[r2SCAN+rVV10] RbAgHgCl5 (space group C2/c): formation energy = -1.1 eV per atom
[r²SCAN] O4 V1 Y1 (space group Cmcm, #63): formation energy = -3.2 eV per atom
[r²SCAN] RbCoHfS3 (space group P21/m): formation energy = -1.4 eV per atom
[r2SCAN+U] In3 O7 W1 (space group P1, #1): formation energy = -1.9 eV per atom
[r²SCAN] Al3 Gd2 Ni3 Y1 (space group Amm2, #38): formation energy = -0.6 eV per atom
[r²SCAN] Co1 Pd2 Zr6 (space group P6̄2m, #189): formation energy = -0.3 eV per atom
[r2SCAN+rVV10] Tl3Y2PuSe6 (space group C2/m): formation energy = -1.5 eV per atom
[r2SCAN+rVV10] Br6 Cd1 Rb2 Tl2 (space group C2/m, #12): formation energy = -1.3 eV per atom